First-principles data

According to SevenNet-l3i5 (machine-learned potential), ordered Cd0.5Hg0.5S0.5Te0.5 [P3m1, No. 156] has a compression modulus of 37 GPa. According to PET-OMAD-S (machine-learned potential), Hf6ZrInN8 (hafnium zirconium indium nitride) [Fm-3m, No. 225] has a compression modulus of 257 GPa. At the MACE-MPA-0 (machine-learned potential) level, HfZr4N5 [R-3m] shows a compression modulus of 255 GPa. At the SevenNet-0 (machine-learned potential) level, RhCo2 [P-3m1] shows a compression modulus of 254 GPa.